1. AgCuZnGeTe4(101) in #82: r²SCAN+rVV10 specific surface energy 0.48 J/m2
2. ordered ZnSe0.75S0.25(102) in #121: r²SCAN+rVV10 specific surface energy 0.58 J/m2
3. Cd4TeS3 in R3m, (11-20) surface: r²SCAN+rVV10 specific surface energy 0.44 J/m2
4. La2GeTe4 in I-42d, (100) surface: r²SCAN+rVV10 (remark: perhaps lowered by a distortion) specific surface energy 0.41 J/m2
5. Y6MnBi2(11-20) in #189: DFT-r2SCAN specific surface energy 0.94 J/m2
6. Mo2Be(101) in #140: DFT-r2SCAN specific surface energy 3.04 J/m2
7. YHf3N4 in R-3m, (01-18) surface: DFT-r2SCAN specific surface energy 1.55 J/m2
8. Fe2Ni9Sb(0001) in #164: DFT-r2SCAN specific surface energy 1.57 J/m2
9. K3Pt4Pb4(310) in #217: DFT-r2SCAN specific surface energy 0.54 J/m2
10. Ta5Ga3(100) in #140: DFT-r2SCAN specific surface energy 2.73 J/m2
11. Ti6TlBi(110) in #200: DFT-r2SCAN specific surface energy 1.65 J/m2
12. Hf2CuGa3 in P3m1, (10-12) surface: DFT-r2SCAN specific surface energy 1.58 J/m2